First-principles data

AuBa₄Mg (P1̄), neutral vacancy on the Au sublattice, gold chemical potential at its upper limit by DFT-r2SCAN -> energy of formation 1.72 eV
Ca3Pd4As4 (Immm), neutral Pd vacancy, site 4i at 0 0 0.25, Pd-rich by DFT-r2SCAN -> energy of formation 1.00 eV